Simulation summary

According to r2SCAN+U, a randomly mixed alloy of Mg(V$_{0.875}$Al$_{0.125}$)$_2$O$_4$ in I4$_1$/a has a mean abs. μ$_{spin}$ in V spheres of 1.50 Bohr magnetons.
According to r2SCAN, a randomly mixed alloy of Ti$_{0.25}$Mn$_{0.75}$B$_2$ in P6/mmm has a mean abs. μ$_{spin}$ in Mn spheres of 2.92 Bohr magnetons and a mean abs. μ$_{spin}$ in Ti spheres of 0.08 Bohr magnetons.
According to r2SCAN, a randomly mixed alloy of Nb$_{0.5}$Cr$_{0.5}$B$_2$ in P6/mmm has a mean abs. μ$_{spin}$ in Cr spheres of 2.28 Bohr magnetons and a mean abs. μ$_{spin}$ in Nb spheres of 0.06 Bohr magnetons.
According to r2SCAN, a randomly mixed alloy of Fe$_{0.233}$Ni$_{0.767}$B in Cmcm has a mean abs. μ$_{spin}$ in Fe spheres of 1.57 Bohr magnetons.
According to r2SCAN+U, a random alloy of GdTi0.375Sc0.625O3 in Pnma has a mean abs. μ$_{spin}$ in Gd spheres of 6.84 Bohr magnetons and a mean abs. μ$_{spin}$ in Ti spheres of 0.66 Bohr magnetons.
At the r2SCAN+U level, a randomly mixed alloy of (Fe$_{0.25}$Rh$_{0.75}$)$_2$O$_3$ in R-3c shows a mean abs. μ$_{spin}$ in Fe spheres of 3.89 Bohr magnetons and a mean abs. μ$_{spin}$ in O spheres of 0.05 Bohr magnetons.
At the r2SCAN level, a randomly mixed alloy of La$_3$Ir$_{0.5}$Nb$_{0.5}$O$_7$ in Cmcm shows a mean abs. μ$_{spin}$ in Ir spheres of 0.80 Bohr magnetons.
At the r2SCAN level, a randomly mixed alloy of Mn$_{0.233}$Zn$_{0.767}$Ni in Pm-3m (remark: The cell didn't keep the structure that is given, since it was strained by 9%, so its values are those of a distorted form) shows a mean abs. μ$_{spin}$ in Mn spheres of 3.66 Bohr magnetons and a mean abs. μ$_{spin}$ in Ni spheres of 0.25 Bohr magnetons.
At the r2SCAN+U level, a randomly mixed alloy of V$_{0.25}$Ti$_{0.75}$O$_2$ in Pmma shows a mean abs. μ$_{spin}$ in V spheres of 0.79 Bohr magnetons.
According to r2SCAN, a configurationally random alloy of Ca2RuSbO7 in Fd-3m has a mean abs. μ$_{spin}$ in Ru spheres of 1.45 Bohr magnetons and a mean abs. μ$_{spin}$ in O spheres of 0.06 Bohr magnetons.
At the r2SCAN+rVV10 level, a randomly mixed alloy of Pb$_{0.938}$V$_{0.062}$O in P4/nmm shows a mean abs. μ$_{spin}$ in V spheres of 1.73 Bohr magnetons.
According to r2SCAN+U, a randomly mixed alloy of Ca(V$_{0.875}$Sc$_{0.125}$)$_2$O$_4$ in P2$_1$/c has a mean abs. μ$_{spin}$ in V spheres of 1.50 Bohr magnetons.
At the r2SCAN+U level, a random alloy of Zn0.75Mn0.25V2O4 in I41/a shows a mean abs. μ$_{spin}$ in Mn spheres of 4.01 Bohr magnetons and a mean abs. μ$_{spin}$ in V spheres of 1.50 Bohr magnetons.
At the r2SCAN level, a randomly mixed alloy of FeCo$_{0.233}$Si$_{0.767}$ in Pm-3m shows a mean abs. μ$_{spin}$ in Fe spheres of 0.87 Bohr magnetons and a mean abs. μ$_{spin}$ in Co spheres of 2.14 Bohr magnetons.
According to r2SCAN, a random alloy of Zr0.75Mn0.25O2 in P21/c has a mean abs. μ$_{spin}$ in Mn spheres of 2.45 Bohr magnetons.
At the r2SCAN level, a randomly mixed alloy of Ca$_{3.5}$Sr$_{0.5}$IrO$_6$ in R-3c shows a mean abs. μ$_{spin}$ in Ir spheres of 0.46 Bohr magnetons and a mean abs. μ$_{spin}$ in O spheres of 0.06 Bohr magnetons.
According to r2SCAN, a random alloy of Fe0.25Cr0.75 in Im-3m (remark: One of its two starts of the spins gave no result, and may have been far lower, so its energies are only upper limits) has a mean abs. μ$_{spin}$ in Cr spheres of 2.26 Bohr magnetons and a mean abs. μ$_{spin}$ in Fe spheres of 2.95 Bohr magnetons.
At the r2SCAN level, a randomly mixed alloy of Mn$_{0.25}$Sc$_{0.75}$CoSi in Pnma shows a mean abs. μ$_{spin}$ in Mn spheres of 3.69 Bohr magnetons, a mean abs. μ$_{spin}$ in Sc spheres of 0.06 Bohr magnetons and a mean abs. μ$_{spin}$ in Co spheres of 0.42 Bohr magnetons.
According to r2SCAN, a randomly mixed alloy of Fe$_{0.25}$Ti$_{0.75}$Pt$_3$ in Pm-3m has a mean abs. μ$_{spin}$ in Fe spheres of 3.63 Bohr magnetons and a mean abs. μ$_{spin}$ in Pt spheres of 0.05 Bohr magnetons.
According to r2SCAN+U, a random alloy of ZnV1.75Al0.25O4 in I41/a has a mean abs. μ$_{spin}$ in V spheres of 1.50 Bohr magnetons.
At the r2SCAN level, a randomly mixed alloy of Y$_{0.967}$Ni$_{0.033}$N in Fm-3m shows a mean abs. μ$_{spin}$ in Ni spheres of 1.48 Bohr magnetons.
At the r2SCAN level, a randomly mixed alloy of Cu$_2$Cd$_{0.25}$Co$_{0.75}$SnS$_4$ in I-42m shows a mean abs. μ$_{spin}$ in Co spheres of 2.25 Bohr magnetons.
According to r2SCAN, a randomly mixed alloy of Mn$_{0.75}$Co$_{0.25}$Pt$_3$ in Pm-3m has a mean abs. μ$_{spin}$ in Mn spheres of 4.07 Bohr magnetons, a mean abs. μ$_{spin}$ in Co spheres of 2.34 Bohr magnetons and a mean abs. μ$_{spin}$ in Pt spheres of 0.25 Bohr magnetons.
At the r2SCAN level, a randomly mixed alloy of Nb$_{0.75}$Mn$_{0.25}$NiP in Pnma shows a mean abs. μ$_{spin}$ in Mn spheres of 3.59 Bohr magnetons.
At the r2SCAN+rVV10 level, a randomly mixed alloy of Bi$_2$Ge$_{0.75}$Mn$_{0.25}$Te$_4$ in R-3m shows a mean abs. μ$_{spin}$ in Mn spheres of 4.45 Bohr magnetons.
According to r2SCAN, a randomly mixed alloy of Al$_{0.625}$Mo$_{0.375}$N in P6$_3$mc has a mean abs. μ$_{spin}$ in Mo spheres of 0.22 Bohr magnetons.
At the r2SCAN level, a randomly mixed alloy of (Gd$_{0.25}$Y$_{0.75}$)$_2$Ti$_2$O$_7$ in Fd-3m shows a mean abs. μ$_{spin}$ in Gd spheres of 6.83 Bohr magnetons.
At the r2SCAN level, a randomly mixed alloy of Gd$_{0.5}$Bi$_{0.5}$VO$_4$ in I4$_1$/amd shows a mean abs. μ$_{spin}$ in Gd spheres of 6.88 Bohr magnetons.
At the r2SCAN level, a randomly mixed alloy of Ni$_3$Ge$_{0.25}$Fe$_{0.75}$ in Pm-3m shows a mean abs. μ$_{spin}$ in Ni spheres of 0.70 Bohr magnetons and a mean abs. μ$_{spin}$ in Fe spheres of 3.21 Bohr magnetons.
At the r2SCAN+U level, a random alloy of V0.5Ge0.5O2 in P42/mnm shows a mean abs. μ$_{spin}$ in V spheres of 0.83 Bohr magnetons.
At the r2SCAN+U level, a randomly mixed alloy of NiZnP$_2$O$_7$ in C2/m shows a mean abs. μ$_{spin}$ in Ni spheres of 1.73 Bohr magnetons.
At the r2SCAN level, a randomly mixed alloy of ScMn$_{0.222}$Ag$_{0.778}$Ge in P-62m shows a mean abs. μ$_{spin}$ in Mn spheres of 3.68 Bohr magnetons.